Simulation summary

| Formula | Symmetry | Theory | Result | expt. |
|---|---|---|---|---|
| trigonal AgBr | P-3m1 | r2SCAN, averaged at 300 K | mean hole mass 1.97 mₑ | AgBr (Fm-3m): hole mass = 1.71 m_e (single crystal, polaron mass; one of two values from band anisotropy, cyclotron resonance) |
| tetragonal CaGe2 | I41/amd | r²SCAN | density 4.48 g/cm³; cohesive energy 3.71 eV/atom; states at Fermi level 0.349 per eV per atom | - |
| Fe2C | Pnnm | r²SCAN | density 7.24 g/cm³; energy above competing phases 199 meV/atom; cohesive energy 5.45 eV/atom; states at Fermi level 0.53 per eV per atom | Fe2C (phase not stated): density = 7.16 g/cm³ (X-ray density) |
| hexagonal ScFeGe | P-62m | r²SCAN | root-mean-square Fermi velocity 1.06 10⁵ m/s | - |
| Li2IrN | Immm | r²SCAN | logarithmic mean energy of the phonons that couple in r2SCAN 13.6 meV; London penetration depth without defects in r2SCAN 34 nm; coherence length without defects in r2SCAN 5513 nm; spread of the superconducting gap over the Fermi surface in r2SCAN 238 %; product of λ and the phonons' mean square energy in r2SCAN 540 meV² | - |
| TlPbF3 | R3c | r²SCAN | density 7.86 g/cm³; energy above competing phases 26 meV/atom; cohesive energy 3.77 eV/atom | - |
| D022 Pd3In | - | anisotropic Eliashberg theory in r2SCAN | superconducting temperature by anisotropic Eliashberg theory in r2SCAN 0.0 K | - |
| YbRu2As2 | I4/mmm | r²SCAN | formation energy -0.76 eV per atom | - |
| tetragonal LiNiN | P4/mmm | r2SCAN+rVV10, for the best-conducting or the mean polarisation | energy of the lowest plasmon for the best-conducting or the mean polarisation 5.75 eV | - |
| orthorhombic PbIBr | Pnma | r2SCAN, of the electrons alone, at long wavelengths | birefringence 0.116; refractive index 2.602 | - |
| tetragonal MgNH | P4/nmm | r2SCAN+rVV10 | formation energy -0.75 eV per atom | - |
| rhombohedral AuScO2 | R-3m | r²SCAN | volume 13.8 Å³ per atom | - |
| tetragonal Nb2CoGa8 | P4/mmm | r²SCAN | lowest plasma frequency of any direction 3.77 eV; highest plasma frequency of any direction 5.28 eV; root-mean-square Fermi velocity 5.20 10⁵ m/s; resistivity times mean free path 11.7 10⁻¹⁶ Ω m²; resistivity times mean free path, along the best axis 9.9 10⁻¹⁶ Ω m²; resistivity times mean free path, along the worst axis 18.4 10⁻¹⁶ Ω m² | - |
| GaTeCl | Pnnm | r²SCAN | density-of-states mass of the electrons 1.73 mₑ; electron mass in the lightest direction 0.22 mₑ; electron mass in the heaviest direction 4.24 mₑ; electrons' distance to the next band at their edge 0.12 eV; density-of-states mass of the holes 0.70 mₑ; hole mass in the lightest direction 0.22 mₑ | - |
| ScAlMoO6 | P312 | r2SCAN+U | shear modulus 92 GPa; Young's modulus 237 GPa | - |
| orthorhombic K4CuO2I | Ama2 | r²SCAN | volume 27.9 Å³ per atom | - |